Computed values

cyclo[C(CH2CH3)CH2CH2CH2CH2] adsorbed on Ru(10-11)
functional: r²SCAN+rVV10//rev-vdW-DF2
remark: the same calculation in rev-vdW-DF2 missed its lab check
ΔE_form (ref. CH4(g) and H2(g)): 4.66 eV

Mo(110) with adsorbed CH3CH2CH2C
functional: r²SCAN+rVV10//rev-vdW-DF2
remark: the same calculation in rev-vdW-DF2 missed its lab check
ΔE_form (ref. CH4(g) and H2(g)): 1.96 eV

substitutional H on an O site (H_O) in amorphous InGaZnO4 quenched at 270 K/ps, mean over sites, EF = Ec, versus ½O2 and ½H2
functional: HISS
remark: a learned potential made the glass; not checked against measurements; some of its traps are shallow in r2SCAN, and may ionise in a larger cell
formation energy in charge state -1: 4.38 eV

Rh(111) with adsorbed BC
functional: optB88-vdW//rev-vdW-DF2
remark: the same calculation in rev-vdW-DF2 missed its lab check
E_form (ref. BH3(g), CH4(g), H2(g)): 0.61 eV